## LaYB8C4 (space group I4/mmm)
PET-OMat-S (machine-learned potential) results
mean atomic volume: 9.3 Å³/atom